| Compound | System | Functional | Remark | Fraction of the band's vibrational character from the assigned motion [%] |
|---|---|---|---|---|
| α-cristobalite SiO2(101) with 4.9 single silanols per nm² | band of the bend of OH bonded to Si (mixed with the Si-O stretch of OH bonded to Si; motion of the slab's own bonds; the higher in wavenumber of 2 such; one mode per cell) at the reacting site after the step Mo(CO)6 → Mo(CO)5* + CO, 1.6 nm² cell | r2SCAN+rVV10 | the product may have lower forms | 55 |
| hydroxylated α-Al2O3(0001) surface with 15.3 bridging OH groups per nm² | band of the bend of OH bonded to two Al and Ru (mixed with the bend of OH bonded to two Al; the 3rd highest in wavenumber of 3 such; 2 modes per cell) at the reacting site after the step O-H* + RuCp2 → O-Ru(C5H5)* + CpH, cell covering 1.4 square nanometres | r2SCAN+rVV10 | the product may have lower forms | 67 |
| AlN(10-10) surface with each top-layer Al capped by one NH2 and each top-layer N by one H | band of the Al-N stretch of NH2 bonded to Al (the higher in wavenumber of 2 such; one mode per cell) at the reacting site before the step N-H* + HfCl4 → N-HfCl3* + HCl, cell covering 0.9 square nanometres | r2SCAN+rVV10 | less sure, as it couples to atoms that were held | 79 |
| (2×1) reconstruction of clean Si(001) | band of the Si-As stretch of AsH2 bonded to Si (mixed with the motion of the slab's own bonds; one mode per cell) at the reacting site after the step AsH3(g) → AsH2* + H* (at the two atoms of one dimer (bare Si and bare Sn)), cell covering 2.4 square nanometres | r2SCAN+rVV10 | the product may have lower forms; less sure, as it couples to atoms that were held | 58 |
| β-Si3N4(0001) with 6.0 NH2 and 6.0 NH per nm² | band of the bend of NH bonded to two Si (the 3rd highest in wavenumber of 3 such; one mode per cell) at the reacting site after the step N-H* + HfI4 → N-HfI3* + HI, 1.5 nm² cell | r2SCAN+rVV10 | the product may have lower forms | 54 |